zinc blende aluminum phosphide, Ru dopant on an Al site, charge state +1, free-carrier scattering neglected by HSE06 (partly with r2SCAN force constants) + T-matrix and Boltzmann transport (remark: the same calculation in r2SCAN missed its lab check on dopants that give free carriers; the defect's scattering is probably a little low) -> κ<sub>ph</sub> (T = 300 K, n<sub>def</sub> = 1 × 10¹⁷ cm⁻³) 105 W/m-K, lattice thermal conductivity κ<sub>L</sub> (300 K, 1e18 defects/cm³) 103 W/m-K, lattice thermal conductivity at room temperature for a defect concentration of 1 × 10¹⁹ cm⁻³ 89.1 W/m-K, κ<sub>ph</sub> (T = 300 K, N<sub>def</sub> = 1 × 10²⁰ cm⁻³) 49.3 W/m-K, 300 K lattice thermal conductivity at a defect density of 1E21 cm-3 17.0 W/m-K
gaseous 4-NCC6H4NH2, name: 4-aminobenzonitrile by binary-encounter-Bethe (BEB) theory on G0W0 levels//ωB97X-D3(BJ) (remark: not checked against measurements) -> total ionisation cross section σ<sub>ion</sub> for 10 eV electrons 0.285 Å², total ionisation cross section σ<sub>ion</sub> for 12 eV electrons 0.972 Å², total ionisation cross section σ<sub>ion</sub> for 15 eV electrons 2.79 Å², total ionisation cross section σ<sub>ion</sub> for 20 eV electrons 6.65 Å², total ionisation cross section σ<sub>ion</sub> for 30 eV electrons 12.6 Å², total ionisation cross section σ<sub>ion</sub> for 50 eV electrons 17.7 Å²